Calculated properties

PBEsol+DMFT run on Y2CoAl4Ge2 in I4/mmm finished: largest long-lived d-shell local moment in the paramagnetic state = 0.007 Bohr magnetons, max. d-shell μ_inst = 1.296 Bohr magnetons, m*/m_band = 1.044
HISS run on MoO2, film, in (110) orientation,, roughly 10 angstroms thick finished: computed VBM–CBM gap = 0.00 eV
PBEsol run on In4GaAs4Sb in I-4m2, (100) face, film 4.3 angstroms in thickness finished: electron affinity (EA) = 4.09 eV
LDA run on IrNi2 in I4/mmm, Pt dopant on an Ir site, 20% Pt doping finished: DOS within ~0.4 eV of EF = 1.776 states/eV per atom, spin polarization ratio near the Fermi energy = -2.59 %
mTASK run on LaPbO2Cl in P21/m finished: computed lowest direct band-gap energy E_dir = 5.172 eV
PBEsol run on TiAgCuAl9 in P4mm, neutral vacant Al site (next to 2 Ag, 8 Al and 2 Cu), 24-atom host supercell, chemical potentials taken from the elemental phases (remark: doubtful) finished: energy of formation = 0.54 eV
HSE12s run on ordered MnSi0.5Ge1.5 in Amm2 (remark: not the ground state) finished: computed VBM–CBM gap = 0.00 eV
r2SCAN run on L12 Pt3In in Pm-3m, Zn dopant on a Pt site, site fraction 1/24 finished: DOS within ~0.4 eV of EF = 0.577 states/eV per atom
HSE03 run on Ga2AlN2As in Imm2, (100) face, film 3.4 angstroms in thickness finished: computed lowest direct band-gap energy E_dir = 0.764 eV
PET-OMat-S (machine-learned potential) run on MoPt4 in C2/m, Zn dopant on a Pt site, site fraction 1/24 finished: ΔE_sub = -0.46 eV
r2SCAN run on HfZrTi2Pd4Cu4Al4 in I-42m finished: DOS within ~0.4 eV of EF = 0.423 states/eV per atom, mixing enthalpy with respect to P-4m2 HfTiPd2Cu2Al2 and P-4m2 ZrTiPd2Cu2Al2 = 0.099 meV per atom
PBEsol run on InGa4N5 in Imm2, As substituting for N (next to 2 Ga and 2 In), 1 in 15 finished: computed highest occupied to lowest unoccupied eigenvalue gap = 0.151 eV
SevenNet-0 (machine-learned potential) run on Ca2AuO2Cl in R-3m finished: bulk modulus B0 = 64 GPa
PBEsol run on Li2EuGeS4 in I-42m, (100) face, film 9.7 angstroms in thickness finished: surface energy σ = 0.48 J/m^2
MACE-MPA-0 (machine-learned potential) run on TaRh2 in Cmcm finished: E_form = -0.53 eV per atom
LAK run on Li2RaGeSe4 in I-42m (remark: doubtful: it includes the strain energy of another functional's geometry) finished: E_form = -1.26 eV per atom